chalcopyrite ZnSiN2, (102)-oriented surface, N-terminated, with Zn2Si2N2 beneath, from the bulk band edges by DFT-HSE06 => ionisation energy 7.17 eV
chalcopyrite ZnGeP2 (No. 122), Zn monovacancy by DFT-HSE06 (remark: further charges may be stable) => (+/2+) charge transition level above the VBM 0.25 eV, (+/2+) charge transition level below the CBM 1.64 eV, (2-/+) charge transition level above the VBM 0.48 eV, (2-/+) charge transition level below the CBM 1.41 eV
BaBi2B4O10 (P21/c), Ba on Bi's site, site 4e at 0.27 0.65 0.63 by r²SCAN with HSE06 band edges (remark: further charges may be stable) => number of unpaired electrons (q = 0) 1, number of unpaired electrons (q = -1) 0.00
VNb6Rb2Cl18 (No. 148), (10-11)-oriented surface, Cl-terminated, with V beneath, from the bulk band edges by DFT-HSE06 => ionisation energy 5.67 eV